{"formula": "hexagonal GdCo3B2", "sg": "P6/mmm, #191", "case": "uniaxially strained by +1.5% along [0001]", "xc": "LDA (VWN)", "electronic DOS in a window of about ±0.2 eV centered on the Fermi energy [states/eV per atom]": 0.580, "near-EF spin polarization [%]": -0.35, "largest local magnetic moment (spin contribution) [μB]": 6.905}